1. Zr2AlSi2 (Immm, #71): r²SCAN, from the Fermi surface average plasma frequency ωp 4.22 eV